Simulation summary

Compound; Space group; System; Functional; Remark; ΔHf [eV atom⁻¹]; lab value
ordered Mg0.4Cd0.6S0.8Te0.2; I-4m2; -; r2SCAN; -; -1.06; -
ordered InSe0.75S0.25; Pm; -; r2SCAN+D3(BJ); doubtful: it includes the strain energy of another functional's geometry; -0.69; -
NaKCl2; P4/mmm; -; r2SCAN; -; -2.10; -
Sr-Ni-Sn compound Sr2Ni2Sn; C2/c; -; PBE; -; -0.28; -
niobium vanadium oxide (NbVO4); Cmmm; -; PBE; -; -2.51; -
Ga4Te3S; P3m1; -; PBE+D3(BJ); -; -0.36; -
manganese nickel nitride (Mn3NiN); P-4m2; -; PBEsol; -; -0.27; -
Al7As3Sb4; Cm; -; PET-OMAD-S (machine-learned potential); -; -0.23; -
MoZrCN; R3m; -; PET-OMAD-S (machine-learned potential); -; -0.85; -
K3Mo2O7Br; P63/mmc; -; AM05; doubtful: it includes the strain energy of another functional's geometry; -2.06; -
Nb3TaO8; Cmmm; -; optB88-vdW; doubtful: it includes the strain energy of another functional's geometry; -2.88; -
K4HBr3; P4/mmm; -; PBE+D3(BJ); doubtful: it includes the strain energy of another functional's geometry; -1.51; -
Li4YNbN4; P2/m; -; PBE; doubtful: it includes the strain energy of another functional's geometry; -0.91; -
barium lead arsenide (Ba2PbAs2); Cmc21; -; MACE-MPA-0 (machine-learned potential); -; -0.83; -
cobalt zirconium tin hydride (Co2ZrSnH6); Amm2; -; PBEsol; -; -0.14; -
SrAl2NbO6; R32; -; r2SCAN; -; -2.94; -
ordered In0.5Ga0.5P0.5As0.5; P3m1; -; TPSS; -; -0.22; -
lithium niobium oxide (LiNbO3); P4/mbm; -; r2SCAN; doubtful: it includes the strain energy of another functional's geometry; -2.58; LiNbO3 (R3c): formation enthalpy = -1338 kJ/mol
tetragonal ZrO2; -; -; PBEsol; -; -3.53; ZrO2 (phase not stated): formation enthalpy = -1090 kJ/mol
Au-Cu-Co-Sn compound AuCuCoSn; P3m1; -; PBEsol; -; 0.16; -
GaB5N4As2; P3m1; -; r2SCAN; doubtful: it includes the strain energy of another functional's geometry; -0.53; -
nickel arsenide (NiAs); P63/mmc; started as wurtzite; PET-OMat-S (machine-learned potential); -; -0.04; NiAs (hexagonal, P63/mmc): formation enthalpy = -72 kJ/mol (298 K)
potassium chromium silver bromide (K2CrAgBr6); Fm-3m; -; PBEsol; -; -1.16; -
KHgCO3F; P-6m2; -; PW91; doubtful: it includes the strain energy of another functional's geometry; -1.49; -